ScCoPtGa in F-43m / r²SCAN / mean Bader effective charge QB of Sc 1.57 e / mean Bader effective charge QB of Co -0.20 e / mean Bader effective charge QB of Pt -1.64 e / mean Bader effective charge QB of Ga 0.26 e
P in C2/m / r2SCAN+rVV10 / first-neighbor distance r(P–P) 2.19 Å
RbTaCl6 in C2/c / r2SCAN+rVV10 / n-type DOS effective mass 3.9 m_e / effective DOS Nc (T = 300 K) 1.9e+20 cm^-3 / energy distance from the lowest conduction band to the next 0.00 eV / hole eff. mass 6.7 m_e / effective hole mass for density of states calculations 16 m_e / effective density of states in the valence band at 300 K 1.7e+21 cm^-3
Sc4RhPd2Au in R-3m / r²SCAN / mean Bader effective charge QB of Sc 1.61 e / mean Bader effective charge QB of Rh -1.77 e / mean Bader effective charge QB of Pd -1.48 e / mean Bader effective charge QB of Au -1.69 e
C9H10N3O9Sm in P-1 / r2SCAN+rVV10 / elastic stiffness constant C24 -2.4 GPa / elastic stiffness constant C25 -0.6 GPa / elastic stiffness constant C26 12.1 GPa / elastic stiffness constant C34 -2.5 GPa / elastic stiffness constant C35 -2.5 GPa / elastic stiffness constant C36 3.5 GPa
Y2Sc3 in R-3m / r²SCAN / absorptive part of the interband relative permittivity at 0.5 eV 49 / absorptive part of the interband relative permittivity at 0.75 eV 32 / absorptive part of the interband relative permittivity at 1 eV 28 / absorptive part of the interband relative permittivity at 1.25 eV 23 / absorptive part of the interband relative permittivity at 1.5 eV 19 / absorptive part of the interband relative permittivity at 2 eV 14
Rh3Zn2In in P4/mmm / r²SCAN / shortest Rh–Zn distance 2.60 Å / shortest Rh–In distance 2.73 Å
ScMg2Sn2 in Cmcm / r²SCAN / absorptive part of the interband relative permittivity at 0.5 eV 90 / absorptive part of the interband relative permittivity at 0.75 eV 55 / absorptive part of the interband relative permittivity at 1 eV 42 / absorptive part of the interband relative permittivity at 1.25 eV 37 / absorptive part of the interband relative permittivity at 1.5 eV 35 / absorptive part of the interband relative permittivity at 2 eV 31
Rb3TlRu2O8 in P-3m1 / r²SCAN / Weiss constant θ -18 K
CaY3Ru in C2/m / r²SCAN / Ru quadrupolar coupling constant CQ (absolute value) 69.9 MHz / highest ν_NQR(Ru) 18.9 MHz
KMnF6 in P-1 / r2SCAN+U / me* 3.60 m_e
BaSrCu2P2 in P-3m1 / r²SCAN / enthalpy of formation -0.92 eV atom⁻¹
CsMnCr(CN)6 in F-43m / r²SCAN / Cs 5p electron count per atom (filled states) 6.0 / centre of gravity of the occupied Cs 5p states with respect to the top of the valence band -8.49 eV / Mn 3d electron count per atom (filled states) 5.2 / centre of gravity of the occupied Mn 3d states with respect to the top of the valence band -1.79 eV / Cr 3d electron count per atom (filled states) 4.6 / centre of gravity of the occupied Cr 3d states with respect to the top of the valence band -3.28 eV
iron distannide in Fm-3m / r²SCAN / real part of the relative permittivity at 633 nm 3.2 / imaginary relative permittivity (2nk) at 633 nm 27
SrCa6O(PO4)4 in R-3m / r²SCAN / incompressibility 100 GPa
C5H7N3OS in P-1 / r2SCAN+rVV10 / energy above the hull (EAH) 234 meV per atom / atomization energy per atom 4.56 eV atom⁻¹ / mass per unit volume 1.60 g/cc
Y11Cu4Al9 in Cmmm / r²SCAN / total magnetic moment per atom 0.00 μB/atom
SrAu2Sn2 in P4/nmm / r²SCAN / reflectance dip wavelength 460 nm / minimum reflectance of the dip 47 %
SrCaAg4In2 in R-3m / r²SCAN / Sr-4d N(EF) per eV per Sr atom 0.48 / Ca-3d N(EF) per eV per Ca atom 0.38 / Ag-4d N(EF) per eV per Ag atom 0.051 / In-5s N(EF) per eV per In atom 0.042 / In-5p N(EF) per eV per In atom 0.76
C4H7CuNO5 in P21/c / r2SCAN+rVV10 / Vzz(N) -6.46 ×10²¹ V/m² / EFG asymmetry parameter η at the N site 0.48 / N quadrupolar coupling constant CQ (absolute value) 3.19 MHz / highest ν_NQR(N) 2.77 MHz / Vzz(Cu) -13.3 ×10²¹ V/m² / EFG asymmetry parameter η at the Cu site 0.36
Mn2FePt8 in C2/m / r²SCAN / mean Bader effective charge QB of Mn 1.05 e / mean Bader effective charge QB of Fe 1.01 e / mean Bader effective charge QB of Pt -0.39 e
Ca3Cu2O5 in Immm / r²SCAN / incompressibility 129 GPa
RbAg2SbS4 in P3221 / r2SCAN+rVV10 shifted to the HSE06 gap / calculated E_onset − Eg 0.17 eV / threshold energy for direct absorption of 10 per micrometer 2.68 eV / direct absorption coefficient at 589 nm 2.2 per μm / theoretical maximum power conversion efficiency of a 0.5 μm thick solar cell from direct absorption 21.4 %
Sc6NS5 in C2/m / r²SCAN / Sc-3d N(EF) per eV per Sc atom 0.80 / N-2p N(EF) per eV per N atom 0.034 / S-3p N(EF) per eV per S atom 0.056